DFT results

the gas-phase dissociation C2H3 → CH2C + H, parent molecule: vinyl radical | r2SCAN-D4//ωB97X-D3(BJ) (remark: not checked against measurements) | dissociation energy at 0 K 3.65 eV
gas-phase dissociation HfBr(NMe2) → Hf(NMe2) + Br | CCSD(T)//ωB97X-D3(BJ) (remark: not checked against measurements; the spin-orbit correction may lower a closed shell slightly too much) | dissociation energy at 0 K 4.57 eV
gas-phase dissociation CH2C≡CH → CHCCH + H, parent molecule: propargyl radical | r2SCAN-D4//ωB97X-D3(BJ) (remark: not checked against measurements) | dissociation energy at 0 K 3.89 eV
the gas-phase dissociation InH2F → InH2 + F | r2SCAN-D4//ωB97X-D3(BJ) (remark: not checked against measurements) | dissociation energy at 0 K 5.05 eV
the gas-phase dissociation FeCpEt(CO) → FeEt(CO) + Cp | ωB97M-V//ωB97X-D3(BJ) (remark: not checked against measurements; a ground state's spin is unsure) | dissociation energy at 0 K 3.13 eV
the gas-phase dissociation GaMe(OtBu) → Ga(OtBu) + CH3 | ωB97M-V//ωB97X-D3(BJ) (remark: not checked against measurements) | dissociation energy at 0 K 0.86 eV
cleavage of the YCl2–H bond in gas-phase YHCl2 | B2GP-PLYP-D3(BJ)//ωB97X-D3(BJ) (remark: not checked against measurements) | dissociation energy at 0 K 2.85 eV
the gas-phase dissociation Ru(CO)3(PMe3) → Ru(CO)2(PMe3) + CO | PBE0-D3(BJ)//ωB97X-D3(BJ) (remark: not checked against measurements) | dissociation energy at 0 K 2.04 eV
the gas-phase dissociation Co(CO)2(NO)(PH3) → Co(CO)2(NO) + PH3 | B2GP-PLYP-D3(BJ)//ωB97X-D3(BJ) (remark: not checked against measurements) | dissociation energy at 0 K 1.47 eV
gas-phase dissociation AlMe(OSiH3) → AlMe + SiH3O | CCSD(T)//ωB97X-D3(BJ) (remark: not checked against measurements) | dissociation energy at 0 K 4.29 eV
gas-phase dissociation Si(vinyl)F3 → SiF3 + C2H3 | ωB97M-V//ωB97X-D3(BJ) (remark: not checked against measurements) | dissociation energy at 0 K 4.69 eV
cleavage of the WOI–I bond in gas-phase WOI2 | r2SCAN-D4//ωB97X-D3(BJ) (remark: not checked against measurements) | dissociation energy at 0 K 3.41 eV
the gas-phase dissociation H2O2 → HO2 + H, parent molecule: hydrogen peroxide | PBE0-D3(BJ)//ωB97X-D3(BJ) (remark: not checked against measurements) | dissociation energy at 0 K 3.41 eV
gas-phase dissociation CoCp(OH2) → CoCp + H2O | ωB97M-V//ωB97X-D3(BJ) (remark: not checked against measurements) | dissociation energy at 0 K 0.81 eV
gas-phase dissociation Ru(cod)(CO) → Ru(CO) + cod, cod: 1,5-cyclooctadiene | PBE0-D3(BJ)//ωB97X-D3(BJ) (remark: not checked against measurements) | dissociation energy at 0 K 2.73 eV
cleavage of the SeO(OH)–O bond in gas-phase SeO2(OH) | CCSD(T)//ωB97X-D3(BJ) (remark: not checked against measurements) | dissociation energy at 0 K 2.57 eV